yttrium-doped wurtzite AlN (8.33% of cation sites), (0001) film at -3% biaxial strain, one quasi-random Al44Y4N48 cell, lowest unconstrained path found for polarization reversal in 48 formula units by HSE06 on r²SCAN+rVV10 geometries (remark: not checked against measurements) → ferroelectric switching barrier 72.2 meV per formula unit
amorphous In-Zn oxide (In:Zn = 1:2), Zn atom (bonded to 4 O; 2.78 Å from the defect) at an O vacancy (charge +2; the missing O was bonded to 2 In and 2 Zn; nearest metals In at 2.2 Å, Zn at 2.2 Å, In at 2.3 Å, Zn at 2.8 Å and Zn at 3.4 Å) by LAK on r²SCAN geometries (remark: such values missed their lab check; a learned potential made the glass) → ⁶⁷Zn quadrupolar coupling constant C_Q 26.2 MHz